HSE06 hybrid DFT predicts that Y5Bi4As [I4/mmm] has a calculated E_gap of 0.00 eV.

HSE06 hybrid DFT gives BeSc6Br10 [P-1] a calculated E_gap of 0.49 eV.

HSE06 hybrid DFT predicts that Ca3SnF2 [Cmcm] has a calculated E_gap of 1.46 eV.

r2SCAN meta-GGA gives CuPtIrS4 [Imma] a calculated E_gap of 0.30 eV.

HSE06 hybrid DFT gives Ce2YN3 [Immm] a calculated E_gap of 0.00 eV.

HSE06 hybrid DFT predicts that KEuBr3 [R-3] has a calculated E_gap of 3.30 eV.

HSE06 hybrid DFT predicts that Zr2NS [P63/mmc] has a calculated E_gap of 0.00 eV.

HSE06 hybrid DFT gives AgFeCl3 [C2/m] a calculated E_gap of 3.48 eV.

HSE06 hybrid DFT gives vanadium(II) selenide [P63/mmc] a calculated E_gap of 2.69 eV.

HSE06 hybrid DFT gives RbCmSe4 [P4/nbm] a calculated E_gap of 1.38 eV.

HSE06 hybrid DFT predicts that orthorhombic caesium lead bromide has a calculated E_gap of 3.71 eV.

r2SCAN meta-GGA predicts that K3Sb(NO3)3F3 [Cmc21] has a calculated E_gap of 3.79 eV.

r2SCAN meta-GGA gives La2ZnTi2O8 [P-4m2] a calculated E_gap of 2.74 eV.

HSE06 hybrid DFT predicts that wurtzite-stannite Cu2HgSiS4 has a calculated E_gap of 1.64 eV.

HSE06 hybrid DFT predicts that Rb2BaCu2H6 [C2/m] has a calculated E_gap of 2.06 eV.

GW (G₀W₀@r2SCAN) gives ZrCoBi [F-43m] a calculated E_gap of 1.11 eV.